Computed values

1. Al3GaN4 (space group #121): r2SCAN mh* along the heaviest direction 1.37 mₑ, hole density-of-states effective mass 5.01 mₑ, splitting between the top two valence bands at the VBM 0.00 eV, minimum splitting between the top two valence bands near the VBM 0.00 eV